DFT (PBEsol) predicts that Ga<sub>6</sub>S<sub>2</sub>OSe<sub>6</sub> in Imm2 has a theoretical minimum direct energy gap of 1.570 eV.
r²SCAN+rVV10 gives CuScBrI<sub>3</sub> in P1 (remark: doubtful) an electron band mass of 3.07 m₀.
DFT (LDA) predicts that Mn5SeTe4 in I-4m2 (no spin) has a D(E) averaged from about 0.4 eV below to about 0.4 eV above E<sub>F</sub> of 1.879 states/eV per atom.
N12 predicts that A7 elemental phosphorus (+1% [1-100] uniaxial strain, lateral dimensions fixed) has a D(E) averaged from about 0.2 eV below to about 0.2 eV above E<sub>F</sub> of 0.137 states/eV per atom.